At the transition-state theory on optB88-vdW//r2SCAN+rVV10 (no better than guessing on published processes) level, the initial uptake of Mo(CO)6 with no inhibitor on bare cubic TaN(100), distorted versus amorphous SiO2 with 4.1 OH per nm² (precursor at 10 Pa) (remark: r2SCAN+rVV10 missed its lab check on sticking probabilities; first steps on ideal surfaces, not a film's selectivity; one patch of a glass that a learned potential made; the slab has a lower form; this approach missed its lab check on selectivity; uptake on TaN(100) may be too high) shows an orders of magnitude in uptake-rate ratio, TaN(100) over SiO2, at 150 °C of 7.1, an orders of magnitude in uptake-rate ratio, TaN(100) over SiO2, at 250 °C of 6.6 and an orders of magnitude in uptake-rate ratio, TaN(100) over SiO2, at 350 °C of 6.2.